Calculated properties

HISS run on Cl interstitial in 2:1:1 (In:Ga:Zn) amorphous In-Ga-Zn oxide (remark: a learned potential made the glass; not checked against measurements; a lower hop is often missed; one hop doesn't show how mobile it is; the sites that gave a value needn't be typical) finished: std. dev. over sites of the minimum single-hop Cl migration energy, charge state -1 = 0.57 eV
rev-vdW-DF2//r2SCAN+rVV10 run on GaN (11-20) surface, otherwise clean, reaction NH3(g) + H* → NH2* + H2(g) (exchange with a surface group; the molecule's H atom bonds to the surface group's H atom, and the rest of the molecule stays on the surface) at a surface Ga atom, A = 1.14 nm² per surface cell (remark: not checked against measurements; a higher saddle may lie on the way; the barrier may be largely the molecule's release from another site; the saddle covers only a later part of the step; the saddle covers only part of the step) finished: barrier for the back reaction of the adsorbed products = 0.03 eV
r2SCAN+rVV10 run on a 4-layer stack of GaSe in AbbA BaaB AbbA BaaB stacking, sites lettered from the bottom, anions in capitals (remark: not checked against measurements) finished: layer-resolved CBM weight (layer 1, numbered bottom to top) = 19 %, layer-resolved CBM weight (layer 2, numbered bottom to top) = 31 %, layer-resolved CBM weight (layer 3, numbered bottom to top) = 31 %, layer-resolved CBM weight (layer 4, numbered bottom to top) = 19 %
r2SCAN+rVV10 run on a 3-atom Ta cluster on monolayer MoTe2, lowest form found, unreacted with the surface (remark: this method missed its lab check; rests on an intact structure that is metastable against reacting with the surface; the program warned about an electronic state) finished: binding energy per atom relative to isolated adatoms (positive = bound) = 2.03 eV, ΔE for detaching one adatom to infinite separation on the surface = 3.92 eV, formation energy per atom relative to the bulk metal = 3.83 eV, average binding energy per atom of the supported cluster, free-atom reference (positive = bound) = 4.47 eV
HSE06 ΔSCF on r2SCAN+rVV10 geometries run on (101) surface of α-cristobalite SiO2 bearing 2.4 trimethylsiloxy and 2.4 OH groups per square nanometer, Sn atom (bonded to 4 Cl, and to O of the surface) of intact adsorbed SnCl4, adsorbed at a surface density of 0.61 × 10¹⁴ per cm² (remark: not checked against measurements; one of several forms of this termination; less sure, as electrons probably drifted into a level that the hole pulls down) finished: Sn 3d5/2 binding energy shift relative to Sn bonded to 4 Cl in gas-phase SnCl4 = -1.73 eV
r2SCAN run on Ga2O3 in the amorphous state, O atom (bonded to 3 Ga; 2.81 Å from the defect) at an O vacancy holding two H (charge +2; as one H on metal and a hydroxyl; the missing O was bonded to 3 Ga; nearest metals Ga at 1.9 Å, Ga at 2.3 Å, Ga at 2.5 Å, Ga at 2.7 Å and Ga at 2.9 Å) (remark: such values missed their lab check; a learned potential made the glass) finished: ¹⁷O quadrupole coupling constant (C_Q) = 5.00 MHz, EFG tensor asymmetry = 0.84
LAK on r2SCAN geometries run on amorphous Ga-Zn oxide (Ga:Zn = 1:2), O atom (bonded to 4 Zn; 2.82 Å from the defect) at an O vacancy holding two H (charge +2; as one H on metal and a hydroxyl; the missing O was bonded to 1 Ga and 3 Zn; nearest metals Ga at 1.7 Å, Zn at 2.1 Å, Zn at 2.3 Å, Zn at 2.9 Å and Ga at 3.4 Å) (remark: such values missed their lab check; a learned potential made the glass; the sign means little, as η is near 1) finished: ¹⁷O quadrupole coupling constant (C_Q) = -1.13 MHz
r2SCAN ΔSCF run on cubic Sc2O3 in Ia-3, no. 206, Zr_{Sc}-Zr_{Sc} pair, charge -2, on the Sc site with 6 O at 2.08 to 2.16 Å, atom: Zr with 6 O at 2.04 to 2.46 Å, part of the defect (remark: such values missed their lab check, which had only other elements; less sure, as charge may have moved towards the hole) finished: Zr 3d core-level binding energy shift relative to substitutional Zr on the Sc site in charge state +1 = -3.02 eV, final-state relaxation contribution to the Zr 3d BE shift (reference: Zr on the Sc sublattice at charge +1) = -1.24 eV
RPBE//r2SCAN+rVV10 run on ZrF4 (amorphous), reaction ZrI2* + F* + HI(g) → ZrI3* + HF(g) at a top Zr atom (originally bonded to 6 F), surface area of 1.39 nm² per cell (remark: not checked against measurements; one site of one small amorphous model) finished: reaction energy ΔE for taking up the ligand = 2.16 eV
binary-encounter-Bethe (BEB) theory on G0W0 levels//ωB97X-D3(BJ) run on gaseous W(CO)4(N2), name: tetracarbonyl(dinitrogen)tungsten (remark: not checked against measurements) finished: maximum of the total ionization cross section σ_ion(E) for electron collisions = 21.5 Å², E(σ_max) for electron-impact ionization = 84 eV
ωB97M-V//ωB97X-D3(BJ) run on gas-phase ligand exchange Sn(CH3)4 + Si(CH3)3(N(CH3)2) → Sn(N(CH3)2)(CH3)3 + Si(CH3)4 (remark: not checked against measurements) finished: enthalpy of reaction at 298 K = 38.0 kJ mol⁻¹, ΔGr at 1 bar and 100 °C = 40.1 kJ mol⁻¹, ΔGr at 1 bar and 200 °C = 40.6 kJ mol⁻¹, ΔGr at 1 bar and 300 °C = 41.0 kJ mol⁻¹, ΔGr at 1 bar and 400 °C = 41.4 kJ mol⁻¹
r2SCAN ΔSCF on r2SCAN+rVV10 geometries run on pristine rhodium (111) substrate, Cl atom (in Cl2Si; bonded to Si) of reacted SiHCl3 (split into Cl2Si (on Rh), H (on Rh) and Cl (on Rh)), adsorbed at a surface density of 1.01 × 10¹⁴ per cm² (remark: not checked against measurements; other products may be lower) finished: ΔBE(Cl 2p3/2) vs. Cl bonded to Si in SiHCl3(g) (adsorbate-free surface work function Φ added) = -2.54 eV, Cl 2p3/2 BE shift, initial-state part (adsorbate-free surface WF added, reference: Cl bonded to Si in gas-phase SiHCl3) = -0.07 eV, electronic relaxation part of the work-function-corrected chlorine 2p3/2 XPS shift vs. Cl attached to Si in SiHCl3 vapour (Φ of the adsorbate-free surface added) = -2.47 eV
r2SCAN+rVV10 run on chlorinated α-Al2O3(0001) (5.1 nm⁻² terminal Cl, 5.1 nm⁻² bridging OH), reaction O-H* + HfCl4 → O-HfCl3* + HCl (first ligand exchange), in-plane supercell area of 1.37 nm² finished: E_HOMO (slab, vs. vacuum, before reaction) = -8.76 eV, lowest unoccupied eigenvalue of the slab prior to the step (E_vac = 0) = -2.81 eV, E_HOMO − E_vac of the slab after the reaction step with any gaseous product removed = -7.92 eV, vacuum-aligned lowest empty level of the slab after reaction and purge of any gaseous product = -3.95 eV
PBEsol on HSE06 geometries run on c-Si, Se_{Si}-Sn_{Si} pair, charge +1, spin 1/2, about C3v symmetry, nucleus: Si with 4 Si at 2.35 to 2.36 Å, 8.15 Å from the atom with the most spin, mean of 3 alike (remark: probably depends on the cell's size) finished: spin-up minus spin-down electron count in the atom's Voronoi cell = 0.004 electrons
ωB97X-D3(BJ) run on reactant complex (RC) for HfCl4 + CH3CH(CH3)OH → Hf(CH3CH(CH3)O)Cl3 + HCl (protolysis, gas phase), singlet spin state finished: hafnium–chlorine distance for the bond that the reaction cleaves = 2.37 angstrom, Mayer bond order of the Hf–Cl bond broken in the reaction = 1.00, hydrogen–oxygen distance for the bond that the reaction cleaves = 0.97 angstrom, Mayer bond order of the H–O bond broken in the reaction = 0.94, separation of the hafnium and oxygen atoms between which the reaction forms a bond = 2.27 angstrom, Mayer bond order (MBO) of the Hf–O bond created during the reaction = 0.35
r2SCAN run on WC in P-6m2, interstitial B, most stable site, B next to 3 C (remark: rough, from a coarse k-mesh) finished: Ω_rel = 4.4 Å³
ωB97X-D3(BJ) run on reactant complex (RC) for WCl5 + CH3C(O)OH → W(CH3C(O)O)Cl4 + HCl (protolysis, gas phase), multiplicity: doublet finished: tungsten–chlorine distance for the bond that the reaction cleaves = 2.39 angstrom, Mayer bond order of the W–Cl bond broken in the reaction = 0.84, hydrogen–oxygen distance for the bond that the reaction cleaves = 1.00 angstrom, Mayer bond order of the H–O bond broken in the reaction = 0.86, separation of the tungsten and oxygen atoms between which the reaction forms a bond = 2.18 angstrom, Mayer bond order (MBO) of the W–O bond created during the reaction = 0.41
HSE06 run on As vacancy near the As-terminated In0.5Ga0.5As(001)/Al2O3 interface, interface 1, upper (001) surface of In0.5Ga0.5As, As-terminated, adjoining Al2O3: site 3.8 Å within In0.5Ga0.5As, bonded to 2 Ga + 2 In (remark: one site in one model; one charge is only metastable; the defect moves or rebonds away from this site; includes a wider rearrangement of the stack; not converged with the cell's size; this method missed its lab check; includes rebonding) finished: mass-weighted distortion ΔQ (-1/-3) = 39.9 amu^½ Å
PBEsol run on Cr at the Σ19 (116)[1-10] symmetric tilt grain boundary in bcc Mo, one solute atom per 0.61 nm² (remark: the same calculation in r2SCAN missed its lab check) finished: energy change on moving the solute from a substitutional site in bulk Mo to the most stable segregation site = -0.98 eV
r2SCAN run on InGaZnO4 (amorphous, quench rate = 270 K/ps), H that isn't a hydroxyl's at an O vacancy holding one H (charge 0; with one electron trapped on metals) (remark: not checked against measurements; a learned potential made the glass; such forms are almost never the stable ones; some sites may ionize in a larger cell; some sites aren't minima in HSE06; some sites have a separate and much higher structure than the next lower charge's) finished: ¹H Fermi-contact hyperfine coupling, mean of the 4 sites with 2 bonded Zn = 39 MHz
LAK on r2SCAN geometries run on amorphous In-Ga-Zn oxide (In:Ga:Zn = 5:1:6), O atom (neighbours Zn at 1.90 Å (which has 3 O), Zn at 1.97 Å (4 O), Zn at 2.04 Å (5 O), In at 2.48 Å (5 O); 2.96 Å from the defect) at interstitial H (charge -1; as H on metal; nearest metals Zn at 1.7 Å, In at 1.9 Å, Zn at 2.2 Å, Zn at 3.3 Å and Zn at 3.3 Å) (remark: such values missed their lab check; a learned potential made the glass; usually not the lowest form at this charge) finished: ¹⁷O quadrupole coupling constant (C_Q) = -1.71 MHz, EFG tensor asymmetry = 0.53
r2SCAN run on CdTe in F-43m, in uniaxial strain normal to (100), lateral lattice held (remark: past the first instability in r2SCAN) finished: interatomic distance of the most elongated Cd-Te neighbor pair at 27% strain in tension = 3.114 angstrom, interatomic distance of the most elongated Cd-Te neighbor pair at 30% strain in tension = 3.147 angstrom, interatomic distance of the most elongated Cd-Te neighbor pair at 33% strain in tension = 3.181 angstrom, interatomic distance of the most elongated Cd-Te neighbor pair at 36% strain in tension = 3.215 angstrom, interatomic distance of the most elongated Cd-Te neighbor pair at 39% strain in tension = 3.249 angstrom, interatomic distance of the most elongated Cd-Te neighbor pair at 42% strain in tension = 3.283 angstrom
r2SCAN+rVV10 on rescaled rev-vdW-DF2 geometries run on outdiffusion of atomic boron at the aluminum/cobalt-terminated CoAl(110) surface, B coverage 1.5 nm⁻², lowest-energy subsurface site (depth ≤ 2.15 Å) → lowest-energy adsorption site (remark: not checked against measurements; the slab may have a lower magnetic state; run without spin, though it may be magnetic; a host atom moved far off its site) finished: overall activation barrier Ea (not ZPE-corrected) = 1.21 eV
r2SCAN run on amorphous ternary oxide containing gallium and zinc in a mole ratio of 2 to 1, Ga atom (bonded to 5 O; 3.51 Å from the defect) at an O vacancy (charge +2; the missing O was bonded to 3 Ga; nearest metals Ga at 2.0 Å, Ga at 2.5 Å, Ga at 3.1 Å, Ga at 3.5 Å and Ga at 3.5 Å) (remark: such values missed their lab check; a learned potential made the glass) finished: ⁷¹Ga quadrupolar coupling constant C_Q = 21.4 MHz, EFG tensor asymmetry = 0.30